When orthorhombic Fe2Ni5Pd5 (No. 47) (Pmmm chemical order, 33% hetero-pairs) is calculated with DFT (r2SCAN), the electronic DOS in a window of about ±0.4 eV centered on the Fermi energy is 0.794 states/eV per atom, the spin polarization P close to the Fermi level is -59.81 %, the largest atomic spin magnetic moment is 3.480 Bohr magnetons and the E − E(Pmmm order, 67% unlike pairs) is 1.519 meV per atom.